Calculations on tetragonal beryllium hydride (I-42d) (ε_[100] = -2.4%, uniaxial) with PBEsol yield a computed smallest direct gap of 5.204 eV. Calculations on α-quartz GeO2 (P3121) with GW (G0W0 from r2SCAN) yield a computed smallest direct gap of 6.576 eV. When GeO2 (P3121) is measured, the band gap is 6.6 eV (hexagonal, quartz type). Calculations on tetragonal ordered Mg0.2Cd0.8O (I-4) (ε = -2.25% along [001], all other strain components zero) with r2SCAN+D4 yield a computed smallest direct gap of 0.716 eV. Calculations on rhombohedral ordered Mg0.5Hg0.5Se0.75Te0.25 (R3m) (same cell size and shape as Cd2Hg2Se3Te) with HSE06 yield a computed smallest direct gap of 0.765 eV. Calculations on orthorhombic ordered AlP0.75Sb0.25 (Amm2) (ε_[100] = +2%, uniaxial) with r2SCAN yield a computed smallest direct gap of 0.940 eV. Calculations on tetragonal Al2CuAgS4 (I-42m) with HSE06 yield a computed smallest direct gap of 2.635 eV and a hole mass (harmonic mean over directions) of 0.650 m_e. With v2-sregTM, we obtain for CaWO4 (I41/a) (+1.5% biaxial strain in the (001) plane) a computed smallest direct gap of 4.335 eV. Calculations on rhombohedral ordered Al1.5In0.5S3 (R3) with HSE06 yield a computed smallest direct gap of 3.395 eV. Calculations on monoclinic ordered Zr0.5Ti0.5S3 (Pm) (applied [010]–[001] shear of +5.4%) with HLE17 yield a computed smallest direct gap of 1.000 eV. With r2SCAN+D3(BJ), we obtain for rhombohedral ordered Mg0.5Zn0.5S (R-3m) a computed smallest direct gap of 2.788 eV. With evGW0@r2SCAN, we obtain for CsPbBr3 (R-3c) (+3% biaxial strain in the (0001) plane, other dimensions held) a computed smallest direct gap of 3.458 eV. Calculations on CuAl2Se3I (Cm) (at 2 GPa) with HSE12s+SOC yield a computed smallest direct gap of 2.571 eV.